Computed values

orthorhombic LiBa3Ta2O5(BO3)2F (space group #38) was studied in r²SCAN, where its r2SCAN electronic dielectric constant equals 3.58.
The (111) surface of Sr2Bi2ZnTi3O12 (space group Cm) was studied in r²SCAN, where its surface energy γ equals 1.1 J m⁻².
Within r²SCAN, trigonal CoNi2Be3 (space group #164) (spin-orbit: if heavy) is found to have an electrical resistivity due to phonon scattering at 300 K in the direction of highest conductivity (r²SCAN plus any spin-orbit coupling correction) of 3.79 μΩ cm, a resistivity anisotropy ρ_max/ρ_min (r2SCAN, with any spin-orbit correction) of 1.82, a phonon-limited resistivity at 77 K from the Ziman formula (r2SCAN, including any spin-orbit correction) of 0.32 μΩ cm, a temperature coefficient of the phonon-limited resistivity at 300 K (r2SCAN, with any spin-orbit correction) of 0.451 % per K, an electron Drude lifetime τD at T = 300 K from r2SCAN, with spin–orbit correction if any of 48.6 fs and an unscreened plasma frequency (r2SCAN, spin-orbit corrected where applicable) of 4.75 eV.
monoclinic La4Y2O9 (space group #12) was studied in r²SCAN, where its G equals 51.1 GPa and its E equals 136 GPa.